Within HSE06-D3//r2SCAN+rVV10, HBr on the bare Ge(111) (2×2) adatom–rest-atom surface (coverage 0.60 per nm², reacted: split into Br (on Ge) and H (on Ge), 1 Br-H bond opened) (remark: the same calculation in r2SCAN+rVV10 missed its lab check; other products may be lower) is found to have an adsorption energy of the reacted state relative to the gas-phase molecule (negative if exothermic) of -2.00 eV.